Simulation summary

When monoclinic AcCo2O6 (space group #12) is calculated with r2SCAN+U, the occupation n_3d per Co atom is 6.8, the barycentre of the filled part of the Co 3d band referenced to the valence band edge Ev is -3.81 eV, the occupation n_6d per Ac atom is 0.9, the barycentre of the filled part of the Ac 6d band referenced to the valence band edge Ev is -3.03 eV, the occupation n_5f per Ac atom is 0.4 and the barycentre of the filled part of the Ac 5f band referenced to the valence band edge Ev is -2.40 eV.

We ran r²SCAN on hexagonal La3Mg3Pt2Cu (space group #189) and found that its occupation n_3d per Cu atom is 9.8 and its normalized first moment of the occupied Cu 3d projected density of states about EF is -3.08 eV.